Bi2RuO6 (space group C2/c) | r2SCAN | bulk modulus: 88 GPa
LiSi2B (space group P42/nmc) | r2SCAN | bulk modulus: 109 GPa
GeBr2 (space group Fd-3m) | r2SCAN | bulk modulus: 16 GPa
WCr3Pt4 (space group C2/m) | r2SCAN | bulk modulus: 196 GPa
Si₂O₃NH (space group P2₁) | r2SCAN+rVV10 | bulk modulus: 28 GPa
Hf2V (space group P-3m1) | r2SCAN+D4 | bulk modulus: 107 GPa
V₂Ta₄CaSr₆O₂₁ (space group C2) | r2SCAN | bulk modulus: 140 GPa
Cr₂CN (space group C2/m) | r2SCAN | bulk modulus: 264 GPa
CrMoB₄ (space group P3m1) | r2SCAN | bulk modulus: 275 GPa
CuPd₃Ni₂ (space group P4mm) | r2SCAN | bulk modulus: 188 GPa
WTiO₄ (space group P2₁/c) | r2SCAN | bulk modulus: 254 GPa
Th₂MnN₃ (space group Immm) | r2SCAN | bulk modulus: 203 GPa